First-principles data

HfTiGe<sub>2</sub>O<sub>8</sub> (I-4), biaxial ε<sub>∥</sub> = +1.6%, (001) plane
functional: vdW-DF2
volume per atom: 10.9 Å^3/atom

Ti<sub>3</sub>Sn intermetallic (Pm-3m), biaxial ε<sub>∥</sub> = +1.2%, (110) plane
functional: LDA
volume per atom: 17.1 Å^3/atom

silver copper selenide (Ag<sub>3</sub>CuSe<sub>2</sub>) (R32)
functional: BEEF-vdW
volume per atom: 22.7 Å^3/atom

Al<sub>4</sub>Ru<sub>5</sub> intermetallic (I4/mmm)
functional: r2SCAN
volume per atom: 14.3 Å^3/atom